Within HSE06-D3(BJ)//r²SCAN+rVV10, the reaction Sb(CH3)3(g) → Sb(CH3)2* + CH3* (dissociative adsorption; Sb(CH3)2 goes to the As atom and CH3 to the Ga atom) at two top atoms that face each other across a trough (bare Ga and bare As) on clean (110) surface of GaAs (1.35 nm² cell) (remark: not checked against measurements) is found to have a ΔE_ads before reaction (negative if bound) of -1.41 eV and a reaction energy from separated reactants to product of -0.99 eV.
Within ωB97M-V//r²SCAN+rVV10, the reaction O-H* + Ga(NMe2)3 → O-Ga(NMe2)2* + HNMe2 (first ligand exchange) on hydroxyl-covered β-Ga2O3(010) surface bearing 5.8 terminal and 5.8 bridging OH groups nm⁻² (1.37 nm² cell) (remark: not checked against measurements) is found to have a ΔE_ads before reaction (negative if bound) of -1.88 eV and a reaction energy at the most stable site found, from separated reactants to separated products of -2.10 eV.
Within ωB97M-V//r²SCAN+rVV10, the ligand transfer F* + TiCl4 → Cl* + TiFCl3, which hands Cl to a top Zr atom (originally bonded to 5 F and 3 O; already with 1 Cl in place of as many F) on fluorinated m-ZrO2(-111) with 18.0 F/nm² (1.33 nm² cell) (remark: not checked against measurements; the starting surface has a lower form; the surface is metastable, as it has a lower form) is found to have an adsorption energy of the reactant in the initial state, negative when bound of -0.54 eV and an energy of the adsorbed products relative to the separated reactants, before desorption of -0.37 eV.
Within rev-vdW-DF2//r²SCAN+rVV10, the reaction Si2Cl6 → SiCl3* + SiCl3* (dissociative adsorption; SiCl3 = trichlorosilyl) on RuO2(110) clean surface (1.18 nm² cell) (remark: not checked against measurements; its electronic state is in doubt; r2SCAN+rVV10's magnetism here may be an artefact) is found to have a ΔE_ads before reaction (negative if bound) of -1.13 eV, a reaction energy from separated reactants to product of -2.85 eV and a reaction energy relative to the separated reactants, product at the best site found of -5.34 eV.
Within r²SCAN+rVV10, the reaction SiHCl3(g) → SiHCl2* + Cl* (dissociative adsorption; SiHCl2 goes to the Ge atom and Cl to the B atom) at the two atoms of one dimer (bare Ge and bare B) on Ge(001)-(2×1):H surface, apart from the reacting sites (2.56 nm² cell) (remark: not checked against measurements) is found to have a ΔE_ads before reaction (negative if bound) of -0.38 eV and a reaction energy relative to the separated reactants, product at the best site found of -1.58 eV.
Within rev-vdW-DF2//r²SCAN+rVV10, the ligand transfer F* + TiCl4 → Cl* + TiFCl3, which hands Cl to the added Al atom (originally bonded to 5 F; already with 1 Cl in place of as many F) on α-AlF3(01-12) with one extra AlF3 formula unit (1.92 nm² cell) (remark: not checked against measurements) is found to have an adsorption energy of the reactant in the initial state, negative when bound of -1.26 eV, a reaction energy from the separated reactants to the separated products of 0.30 eV, an energy of the adsorbed products relative to the separated reactants, before desorption of -1.22 eV and a desorption energy (E_des) of the gas-phase product of 1.52 eV.
The reaction Zn(C2H5)2(g) → ZnC2H5* + C2H5* (dissociative adsorption) at the two atoms of one dimer (bare As and bare As) on InAs(001)-β2(2×4), clean (the dimer is a top one, 2.96 nm² cell) was studied in HSE06-D3(BJ)//r²SCAN+rVV10 (remark: not checked against measurements), where its ΔE_ads before reaction (negative if bound) equals -0.85 eV and its reaction energy from separated reactants to product equals -1.71 eV.
Within r²SCAN+rVV10, the etch step (*Ge)2GeBr2 + HBr(g) → (*Ge)GeBr3 + *GeH (HBr breaking the Ge-Ge back bond; once the site has reacted with 1 HBr) on Ge(100)-(2×1):H with one H per dimer atom (1.28 nm² cell) (remark: not checked against measurements) is found to have an energy of adsorption before reaction (negative = favourable) of -0.22 eV and a product energy relative to the separated reactants of -0.29 eV.
Within rev-vdW-DF2//r²SCAN+rVV10, the reaction H2(g) + C2H5* → H* + C2H6(g) (exchange with a surface group; the molecule's H atom bonds to the surface group's C atom, and the rest of the molecule stays on the surface) at a surface In atom on H/InN(0001), with the reaction site excluded from the H coverage (H on three top atoms in four, a neighbouring In bears H, 1.30 nm² cell) (remark: not checked against measurements) is found to have a ΔE_ads before reaction (negative if bound) of -0.13 eV, a reaction energy from separated reactants to separated products of -0.17 eV, an E(adsorbed products) − E(separated reactants), before desorption of -0.51 eV and an E_des of the gaseous product of 0.34 eV.
The etch step Br2(g) → Br (on 1 C and 1 Si) + Br (on 1 Si) (Br2 breaking its Br-Br bond) on clean 4H-SiC(11-20) (1.07 nm² cell) was studied in HSE06-D3(BJ)//r²SCAN+rVV10 (remark: not checked against measurements), where its adsorption energy of the reactant in the initial state, negative when bound equals -1.40 eV, its reaction energy relative to the separated reactants equals -2.35 eV and its energy change for the same dissociation on going from isolated reactants to the most stable product identified (whose bonding need not match the equation) equals -3.40 eV.
Within ωB97M-V//r²SCAN+rVV10, the reaction BCl3(g) + H* → BCl2* + HCl(g) (exchange with a surface group; the two bonds swap partners) at a surface Sn atom next to Ge on H/Ge(001)-(2×1) (2.56 nm² cell) (remark: not checked against measurements) is found to have a ΔE_ads before reaction (negative if bound) of -0.35 eV, a reaction energy from separated reactants to separated products of 0.57 eV, an E(adsorbed products) − E(separated reactants), before desorption of 0.32 eV and an E_des of the gaseous product of 0.25 eV.
Within r²SCAN+rVV10, the reaction O-H* + Al2Cl6 → O-Al2Cl5* + HCl (first ligand exchange) on hydroxylated α-Al2O3(0001) with 15.3 bridging OH per nm² (1.37 nm² cell) (remark: not checked against measurements; a bond of the adsorbed molecule has already changed) is found to have a pre-reaction adsorption energy (negative = energetically favorable) of -3.31 eV.
Within rev-vdW-DF2//r²SCAN+rVV10, the ligand transfer F* + BI3 → I* + BFI2, which hands I to a top Zn atom (originally bonded to 4 F and 1 O) on surface-fluorinated wurtzite ZnO(10-10), θ(F) = 11.9 nm⁻² (1.34 nm² cell) (remark: not checked against measurements; the surface is metastable, as it has a lower form) is found to have an adsorption energy of the reactant in the initial state, negative when bound of -1.16 eV, an energy of the adsorbed products relative to the separated reactants, before desorption of -1.25 eV and a reaction energy from the separated reactants to the separated products, in the surface's lowest form found of -1.57 eV.
The reaction O-AlMe2* + H2O → O-AlMe(OH)* + CH4 (co-reactant's ligand exchange; following O-H* + AlMe3 → O-AlMe2* + CH4; the grafted Al is bonded to one O and one OH of the surface) on hydroxylated monoclinic HfO2(-111), with 2.3 terminal OH and 2.3 bridging OH per nm² (1.31 nm² cell) was studied in r²SCAN+rVV10 (remark: not checked against measurements), where its pre-reaction adsorption energy (negative = energetically favorable) equals -1.44 eV, its reaction energy from separated reactants to separated products equals -2.34 eV, its energy of reaction with all products still adsorbed, relative to the isolated reactants equals -2.64 eV and its desorption energy E_des of the gaseous product equals 0.29 eV.
The etch step (*Ge)(*GeCl)(*Si)SiCl + H(g) → Si-H-Ge, with the radical bridging the two atoms whose bond has parted (H• breaking the Si-Ge back bond, from the Si side) on Cl-terminated Si0.5Ge0.5(100)-(2×1) surface with one Cl per dimer atom (1.22 nm² cell) was studied in r²SCAN+rVV10 (remark: not checked against measurements; one random arrangement of the alloy), where its adsorption energy of the reactant in the initial state, negative when bound equals -0.07 eV.
The ligand transfer F* + HCOOH → HCOO* + HF, which hands HCOO to a top Li atom (originally bonded to 5 F) on LiF surface with (100) orientation (1.18 nm² cell) was studied in rev-vdW-DF2//r²SCAN+rVV10 (remark: not checked against measurements), where its adsorption energy of the reactant in the initial state, negative when bound equals -0.56 eV.
The reaction SiCl4 → SiCl3* + Cl* (dissociative adsorption) on clean (110) surface of Ta (1.23 nm² cell) was studied in RPBE//r²SCAN+rVV10 (remark: not checked against measurements), where its ΔE_ads before reaction (negative if bound) equals 0.64 eV.
Within RPBE//r²SCAN+rVV10, the etch step CH3F(g) → CH3 (on 3 Ta) + F (on 3 Ta) (CH3F breaking its C-F bond) on θ-TaN(0001)-Ta termination, clean (0.89 nm² cell) (remark: not checked against measurements; its electronic state is in doubt; the surface is metastable, as it has a lower form) is found to have an adsorption energy of the reactant in the initial state, negative when bound of 0.09 eV and a reaction energy relative to the separated reactants of -3.27 eV.
Within ωB97M-V//r²SCAN+rVV10, the ligand transfer F* + AlCl3 → Cl* + AlFCl2, which hands Cl to a top Zn atom (originally bonded to 5 F) on ZnF2(110) (1.65 nm² cell) (remark: not checked against measurements) is found to have an adsorption energy of the reactant in the initial state, negative when bound of -2.82 eV and a reaction energy from the separated reactants to the separated products of -0.52 eV.
The ligand transfer F* + WCl6 → Cl* + WFCl5, which hands Cl to a top Si atom (originally bonded to 3 O and 1 F) on α-cristobalite SiO2(101) with 4.9 F per nm² (1.63 nm² cell) was studied in rev-vdW-DF2//r²SCAN+rVV10 (remark: not checked against measurements), where its adsorption energy of the reactant in the initial state, negative when bound equals -0.35 eV, its reaction energy from the separated reactants to the separated products equals 0.28 eV, its energy of the adsorbed products relative to the separated reactants, before desorption equals -0.07 eV and its desorption energy (E_des) of the gas-phase product equals 0.35 eV.
The reaction CCl4(g) → CCl3* + Cl* (dissociative adsorption; CCl3 goes to the P atom and Cl to the In atom) at two bonded surface atoms (bare In and bare P) on adsorbate-free InP(111)A in its (2×2) phase (1.80 nm² cell) was studied in rev-vdW-DF2//r²SCAN+rVV10 (remark: not checked against measurements), where its ΔE_ads before reaction (negative if bound) equals -0.40 eV and its reaction energy from separated reactants to product equals -0.95 eV.
Within HSE06-D3(BJ)//r²SCAN+rVV10, the reaction CH3(g) + H* → CH4(g) (abstraction by a radical) at a surface N adatom on H-covered AlN(0001)-2×2 with N adatoms (1.00 nm² cell) (remark: not checked against measurements; an electron probably moves on adsorption; the surface has already gained unpaired spins) is found to have a ΔE_ads before reaction (negative if bound) of -0.75 eV.
Within r²SCAN+rVV10, the reaction O-H* + SiH2I2 → O-SiH2I* + HI (first ligand exchange) on amorphous InGaZnO4 with 6.9 OH per nm² (1.16 nm² cell) (remark: not checked against measurements; one patch of a glass that a learned potential made) is found to have a pre-reaction adsorption energy (negative = energetically favorable) of -1.12 eV, a reaction energy from separated reactants to separated products of -0.72 eV, an energy of reaction with all products still adsorbed, relative to the isolated reactants of -1.25 eV and a desorption energy E_des of the gaseous product of 0.53 eV.
The ligand transfer Cl* + Zn(CH3)2 → CH3* + ZnCl(CH3), which hands CH3 to a top Mg atom (originally bonded to 5 Cl) on MgCl2 surface with (10-14) orientation (1.56 nm² cell) was studied in r²SCAN+rVV10 (remark: not checked against measurements), where its adsorption energy of the reactant in the initial state, negative when bound equals -0.61 eV and its reaction energy from the separated reactants to the separated products equals 1.09 eV.
Within HSE06-D3(BJ)//r²SCAN+rVV10, the reaction OH* + N2H4 → NHNH2* + H2O (surface group's replacement) on hydroxylated hexagonal La2O3(0001) surface with 10.0 OH/nm² (1.20 nm² cell) (remark: not checked against measurements) is found to have a ΔE_ads before reaction (negative if bound) of -0.85 eV, a reaction energy from separated reactants to separated products of 0.70 eV, a reaction energy at the most stable site found, from separated reactants to separated products of 0.51 eV, an E(adsorbed products) − E(separated reactants), before desorption of 0.18 eV and an E_des of the gaseous product of 0.53 eV.
The reaction HfCp(NMe2)3 → Hf(C5H5)(NMe2)2* + NMe2* (dissociative adsorption) on bare Si(100), with buckled dimers (p(2×2)) (1.18 nm² cell) was studied in RPBE//r²SCAN+rVV10 (remark: not checked against measurements), where its ΔE_ads before reaction (negative if bound) equals 0.08 eV.
Within RPBE//r²SCAN+rVV10, the reaction MeOH → OMe* + H* (dissociative adsorption) on GaN(10-10) clean surface (0.99 nm² cell) (remark: not checked against measurements) is found to have a ΔE_ads before reaction (negative if bound) of -0.51 eV, a reaction energy from separated reactants to product of -1.37 eV and a reaction energy relative to the separated reactants, product at the best site found of -1.60 eV.
The ligand transfer F* + Al(C2H5)3 → C2H5* + AlF(C2H5)2, which hands C2H5 to a top Mg atom (originally bonded to 5 F) on MgF2 surface with (110) orientation (1.58 nm² cell) was studied in HSE06-D3(BJ)//r²SCAN+rVV10 (remark: not checked against measurements), where its adsorption energy of the reactant in the initial state, negative when bound equals -1.85 eV, its reaction energy from the separated reactants to the separated products equals 1.63 eV, its energy of the adsorbed products relative to the separated reactants, before desorption equals -1.11 eV, its desorption energy (E_des) of the gas-phase product equals 2.73 eV and its reaction energy from the separated reactants to the separated products, in the surface's lowest form found equals 1.35 eV.
Within RPBE//r²SCAN+rVV10, the reaction Ta-N-H* + BCl3 → Ta-N-BCl2* + HCl (next cycle's ligand exchange; following N-H* + TaCl5 → N-TaCl4* + HCl and then N-TaCl4* + NH3 → N-TaCl3(NH2)* + HCl and then N-TaCl3(NH2)* + NH3 → N-TaCl2(NH2)2* + HCl and then N-TaCl2(NH2)2* + NH3 → N-TaCl(NH2)3* + HCl and then N-TaCl(NH2)3* + NH3 → N-Ta(NH2)4* + HCl; the grafted Ta is bonded to one NH of the surface) on β-Si3N4(0001) with 6.0 NH2 and 6.0 NH per nm² (1.50 nm² cell) (remark: not checked against measurements) is found to have a pre-reaction adsorption energy (negative = energetically favorable) of -1.05 eV, a reaction energy from separated reactants to separated products of -0.20 eV, a reaction energy from separated reactants to separated products at the most favorable site found of -0.38 eV, an energy of reaction with all products still adsorbed, relative to the isolated reactants of -0.92 eV and a desorption energy E_des of the gaseous product of 0.71 eV.
The reaction SiH2Cl2 → SiH2Cl* + Cl* (dissociative adsorption) on TiN(100) clean surface (1.16 nm² cell) was studied in rev-vdW-DF2//r²SCAN+rVV10 (remark: not checked against measurements), where its ΔE_ads before reaction (negative if bound) equals -1.49 eV.
The ligand transfer F* + SiCl2(CH3)2 → Cl* + SiFCl(CH3)2, which hands Cl to a top Ga atom (originally bonded to 5 F) on amorphous-state GaF3 (1.39 nm² cell) was studied in RPBE//r²SCAN+rVV10 (remark: not checked against measurements; one site of one small amorphous model), where its adsorption energy of the reactant in the initial state, negative when bound equals 0.24 eV, its reaction energy from the separated reactants to the separated products equals -0.74 eV, its energy of the adsorbed products relative to the separated reactants, before desorption equals -0.10 eV and its desorption energy (E_des) of the gas-phase product equals -0.64 eV.
Within rev-vdW-DF2//r²SCAN+rVV10, the reaction H2O → OH* + H* (dissociative adsorption) on clean anatase TiO2 (101) surface (1.16 nm² cell) (remark: not checked against measurements) is found to have a pre-reaction adsorption energy (negative = energetically favorable) of -0.92 eV, a reaction energy ΔE (separated reactants → product) of -0.52 eV and a ΔE from the isolated reactants to the product at the lowest-energy site found of -0.55 eV.